Computed values

With r²SCAN, we obtain for Zr4TiRh5 [P4/mmm] a unscreened plasma energy of free electrons of 4.87 eV, a least unscreened plasma energy over polarisations of 4.45 eV, a lowest plasmon of 11.48 eV, a plasmonic quality −ε1/ε2 at 633 nm of 0.11, a sunlight absorbed by an opaque piece of 40 % and a daylight through a 10 nm film of 31 %.
Calculations on Fe3Co [I4/mmm] with r²SCAN yield a permittivity at 633 nm (ε1) of -2.6 and a permittivity at 633 nm (ε2) of 21.